- Os2Be2SiP (space group C2): r2SCAN density 11.18 g/cm³, cohesive energy 5.61 eV/atom, states at Fermi level 0.443 per eV per atom
- TlGa3(BO3)4 (space group P2/c): r2SCAN+rVV10 shear modulus 87 GPa, Young's modulus 228 GPa
- KAlSi3CS6 (space group R3m): evGW0 from r2SCAN least direct gap by evGW0 3.61 eV
- NiRu2Os7Cu6Zn2H2 (space group P3m1), ISPIN = 1: r2SCAN formation energy 0.04 eV/atom